DFT results

ZnSnO$_2$ (P3m1, trigonal) / MACE-MPA-0 (machine-learned potential) (remark: doubtful: it relaxed to a cell whose proportions differ from the given one's by over 8%) / formation energy -1.26 eV/atom
Ti$_2$BiScO$_6$ (R3, rhombohedral) / DFT-PBEsol (remark: doubtful: it includes the strain energy of another functional's geometry) / formation energy -2.64 eV/atom
AlB2N3 (P3m1) / WC (remark: doubtful: it includes the strain energy of another functional's geometry) / formation energy -0.69 eV/atom
Hf$_3$Sr$_2$BaO$_9$ (P4/mmm, tetragonal) / r2SCAN+rVV10 (remark: doubtful: it includes the strain energy of another functional's geometry) / formation energy -3.80 eV/atom
Ta$_2$LiKO$_6$ (R3, rhombohedral) / DFT-PBE (remark: doubtful: it includes the strain energy of another functional's geometry) / formation energy -2.61 eV/atom
NbMnO$_4$ (Cmmm, orthorhombic) / DFT-PBE (remark: not the ground state; doubtful: it includes the strain energy of another functional's geometry) / formation energy -2.22 eV/atom
CuGd$_2$S$_4$ (I4/mmm, tetragonal) / MACE-MPA-0 (machine-learned potential) / formation energy -1.35 eV/atom
InGaS2 (P-3m1) / DFT-PBE (remark: doubtful: it includes the strain energy of another functional's geometry) / formation energy -0.56 eV/atom